DFT results

Ti2SnBa3O9 (space group P4/mmm) by rigid-ion Morse (force field) (remark: without LO-TO splitting) => highest-frequency Γ mode without LO–TO splitting 705 1/cm